Computed values

Nb$_{4}$Co$_{3}$Ni [Amm2, orthorhombic] / HSE / DOS near E$_{F}$ (about ±0.2 eV) 0.634 states/eV per atom
Pb$_{2}$Cd$_{2}$SnSe$_{5}$ [P-1, triclinic] / SG4 / CBM effective mass 0.29 m0
ZrCo$_{2}$Zn [Fm-3m, cubic] / PET-OMat-S (machine-learned potential) / formation enthalpy -0.28 eV/atom
Be8CoIrAl2 [P-4m2], at 1.5 GPa / GGA-PBEsol / photon energy at which the absorption coefficient reaches 10 μm⁻¹ 1.056 eV / R(589 nm) 49.36 % / refractive index n (λ = 589 nm) 4.619 / extinction coefficient k at 589 nm 2.216 / refractive index n (λ = 193 nm) 2.011 / extinction coefficient k at 193 nm 2.664